DFT results

W2MoSi6 (C222, No. 21), +2% biaxial strain in (001), no Poisson relaxation by PBEsol => E(ε) − E(0) 16.35 meV atom⁻¹, average in-plane normal stress (+ tensile, − compressive) 9.418 GPa
ScYBiAlO6 (R3) by PBE => atomic volume 12.7 Å^3/atom